Formula	Symmetry	Theory	Atomic volume [Å³ per atom]
LiAg$_{2}$NbSe$_{2}$S$_{2}$	P2, monoclinic	DFT (r2SCAN)	28.6